DFT results

Within DFT (LDA), CsRb2Ag3As2 (space group R-3m) (remark: doubtful: it includes the strain energy of another functional's geometry) is found to have an energy of mixing from Cs3Ag3As2 and Rb3Ag3As2 in the R-3m structure of -13.02 meV/atom.